DFT results

[r2SCAN+U] monoclinic CoBF5 (C2/c): computed band gap = 3.73 eV
[r2SCAN+rVV10] rhombohedral Zr2PI2 (R-3m): computed band gap = 0.00 eV
[r2SCAN+rVV10] Cs4BiH (Cmc21): computed band gap = 0.88 eV
[HSE06] rhombohedral MgPb2TeO6 (R3): computed band gap = 4.06 eV
[HSE06] Pb2YSbO6 (C2/c): computed band gap = 4.02 eV
[HSE06] monoclinic InTl3Br6 (P2_1/c): computed band gap = 2.93 eV
[r²SCAN] tetragonal ZrScGe (P4/nmm): computed band gap = 0.00 eV
[r²SCAN] orthorhombic Ir4NiGd (Cmmm): computed band gap = 0.00 eV
[r²SCAN] rhombohedral Li3SCl (R-3m): computed band gap = 4.50 eV
[HSE06] orthorhombic CsSCN (Pnma): computed band gap = 5.45 eV
[HSE06] Ba3Lu2Hf3O12 (P21/m), no spin: computed band gap = 5.15 eV
[HSE06] AsBr3Cl2 (P63/mmc): computed band gap = 1.45 eV